formula & space group & functional & mean W–neighbor distance (8 nearest neighbors) [Å] \\
\hline
W2Sb3 & C2/m & r²SCAN & 2.800 \\
Pt$_{3}$WRe$_{2}$Hf$_{6}$ & #65 & r²SCAN & 2.827 \\